DFT results

Compound; Symmetry; Method; Electron effective mass [mₑ]
Al2Te2BrI; P1; HSE06+D3; 0.38